First-principles data

formula & symmetry & system & theory & remark & result \\
\hline
Co$_2$NiIn$_7$ & I4/mmm & double counting: fixed, bands: pbesol, kelvin: 600 & PBEsol+DMFT at 600 K with a fixed double counting, paramagnetic & - & DMFT gap in the paramagnetic phase 0.0 eV; DMFT mass enhancement 1.58; Sommerfeld coefficient γ per formula unit from DMFT 25.9 mJ/(mol K²); DMFT long-time local moment along one axis in the paramagnetic state, maximum over sites 0.49 Bohr magnetons; maximum instantaneous local moment along a single axis (DMFT) 1.45 Bohr magnetons \\
ScInSe3 & R-3m & - & r²SCAN+rVV10 & - & mass per unit volume 4.88 g cm⁻³; cohesive energy of the solid 4.27 eV/atom; density of states at the Fermi level 0.058 per eV per atom \\
VNi3 & Pmmn & - & r²SCAN & - & magnetization M 0.00 μB/atom \\
L12 Fe$_3$Pd & - & double counting: fixed, bands: r2scan, kelvin: 600 & r²SCAN+DMFT at 600 K with a fixed double counting & - & magnetic-ion PDOS normalized to the total DOS at the poorer DMFT gap edge (0 when the gap is absent or determined by a wide band) 0.00 %; mean persistent Fe moment (DMFT) 2.09 Bohr magnetons \\
Na$_2$CdOF$_2$ & I4/mmm & - & r²SCAN+rVV10 & - & magnetization M 0.00 μB/atom \\
Cr$_3$Ni$_3$Pd & Cmmm & - & r²SCAN & - & mass per unit volume 8.46 g cm⁻³; decomposition energy ΔE$_d$ (compound minus competing phases) 34 meV per atom; cohesive energy of the solid 4.08 eV/atom; density of states at the Fermi level 0.82 per eV per atom \\
Fe$_2$SBr$_2$ & C2 & - & r²SCAN & - & ΔH$_f$ -0.63 eV/atom \\
LaMgCo$_2$ & Pmma & - & r²SCAN & the magnetic order is undecided & site magnetic moment (max.) 1.88 Bohr magnetons; magnetization 0.45 T; modulus of the electron spin polarization P(E$_F$) 17 %; energy of the lowest non-ferromagnetic order relative to the ferromagnetic state 3 meV per magnetic atom \\
Hg$_2$ZnTe$_3$ & Cc & - & HSE & - & calculated direct gap E$_g$^dir 0.66 eV; calculated fundamental gap including spin–orbit effects 0.36 eV \\
BeSi2O5 & Pmmn & - & HSE & - & calculated direct gap E$_g$^dir 7.61 eV; mass per unit volume 3.77 g cm⁻³; decomposition energy ΔE$_d$ (compound minus competing phases) 309 meV per atom \\
SnGe$_2$O$_5$ & P$\bar{1}$ & - & r²SCAN+rVV10 & - & calculated direct gap E$_g$^dir 2.73 eV \\
TiGeO$_4$ & I4$_1$/a & - & r²SCAN & - & bulk modulus 210 GPa \\